Computed values

With DFT-r2SCAN, we obtain for the (210) surface plane of cubic TiTc2Sb (#225) a surface formation energy of 2.2 J m⁻². Calculations on the (10-17) surface plane of rhombohedral Ni3Si4 (#166) (spin-unpolarized) with DFT-r2SCAN yield a surface formation energy of 1.5 J m⁻². With DFT-r2SCAN, we obtain for the (100) surface plane of monoclinic Lu2ZrO5 (#15) a surface formation energy of 1.4 J m⁻². Calculations on the (11-1) surface of SnIrSe (P21/c) with DFT-r2SCAN yield a surface formation energy of 1.2 J m⁻². Calculations on the (110) surface of Y8C3O2 (C2/m) with DFT-r2SCAN yield a surface formation energy of 1.2 J m⁻². Calculations on the (120) surface of NiPdSi2 (Pmc21) (no spin) with DFT-r2SCAN yield a surface formation energy of 1.5 J m⁻². Calculations on the (10-11) surface plane of rhombohedral La9Al5Se21 (#146) with DFT-r2SCAN yield a surface formation energy of 0.6 J m⁻². With DFT-r2SCAN, we obtain for the (11-20) surface plane of hexagonal LiGaGe (#186) a surface formation energy of 0.8 J m⁻².